1. W2SeTe3 [Pm], arsenic dopant on a tellurium site (As_Te) (site 1 of 6), 1/12 substitution: r2SCAN+rVV10 (remark: doubtful: it includes the strain energy of another functional's geometry) substitutional energy 0.66 eV
2. NbMoS4 [P-6m2], indium dopant on a niobium site (In_Nb), 1/4 substitution: DFT-LDA (remark: doubtful: it includes the strain energy of another functional's geometry) substitutional energy 4.41 eV
3. indium(III) phosphide (InP) [I-4m2], zinc dopant on an indium site (Zn_In), (001)-oriented, in-plane biaxial strain of +2%, 1 of 16 sites doped: DFT (PBE) (remark: doubtful: it includes the strain energy of another functional's geometry) substitutional energy 0.59 eV
4. Mg14ZnGa [Amm2], copper dopant on a magnesium site (Cu_Mg) (site 7 of 7), 1/28 substitution: DFT (PBE) (remark: doubtful) substitutional energy 0.04 eV
5. V5S4 [I4/m], Te substituting for S, 1 in 12: r2SCAN+rVV10 (remark: doubtful: it includes the strain energy of another functional's geometry) substitutional energy 2.37 eV
6. WMoC2 [Pmm2], B substituting for C (next to 2 Mo and 4 W), 1 in 16: DFT (PBEsol) substitutional energy 0.73 eV
7. beta-InSe [P63/mmc], Sn substituting for In, 1 in 16: MACE-MPA-0+D3(BJ) (machine-learned potential) substitutional energy 0.34 eV
8. Sc4InAl2GaN8 [P2/m], silicon dopant on an aluminum site (Si_Al), 1/4 substitution: DFT (PBEsol) substitutional energy 1.63 eV